DFT results

At the PBE0-D3(BJ)/SMD//B3LYP-D4 with 12 explicit outer waters level, the aqueous equilibrium [InF2(H2O)4]⁺ + F⁻ ⇌ [InF3(H2O)3] + H2O (remark: the same calculation in ωB97M-V/SMD missed its lab check; the method's mean absolute error on like measurements is 2.2 log units) shows a log10 of the complex formation constant at 25 °C of 1.3.